DFT results

hexagonal Au2 Ca3 Cd3(11-21) surface in P-62m
functional: RPBE
remark: relaxed again to a volume 8% larger than its try's
Ead of C using RPBE: 3.96 eV

tetragonal C1 Sb32 Sn16 Zn15 in P-4
functional: HSEsol
ΔEf: -0.02 eV/atom

W, dilute Cu dopant
functional: r2SCAN
E_sol(Cu_W): 1.58 eV
E_sol(Cu_W) at the solubility limit: 1.58 eV
misfit volume of substitutional copper on the tungsten sublattice: -3.0 Å3
Eb(Cu_W–vacancy): 0.27 eV

tetragonal Eu1 In1 N1(111) surface in P4/nmm
functional: r2SCAN
surface energy: 0.62 J/m^2

tetragonal Ag2 Ge1 Mg1 Te4 in I-4, start: r²SCAN
functional: G0W0 from r²SCAN
minimum direct G0W0 band gap (r2SCAN starting point): 1.19 eV
minimum direct gap minus fundamental gap from G0W0 on top of r2SCAN: 0.00 eV

cubic Co2 Fe1 Mn1(110) surface in Fm-3m, slab: large
functional: r2SCAN
r²SCAN adsorption energy of O: -1.021 eV

rhombohedral La4 S2 Se1 in R-3m
functional: r2SCAN
maximum local magnetic moment: 0.15 μB
magnetization: 0.00 T
modulus of the electron spin polarization P(EF): 0.00 %

HfPtSi in Pnma, (013) surface
functional: LDA
surface energy: 2.41 J/m^2

Hf9W4B in P63/mmc
functional: r2SCAN
atomic volume: 19.3 A^3/atom

rhombohedral Li1 Mo1 N2 in R3m
functional: r2SCAN
compression modulus: 166 GPa

FeSi-type RuSi, Ga_i center
functional: r²SCAN, against HSE06's band edges
deepest defect level measured from the nearest band edge: 0.33 eV

CoHf2N2 in I4/mmm
functional: r2SCAN
atomic volume: 11.7 A^3/atom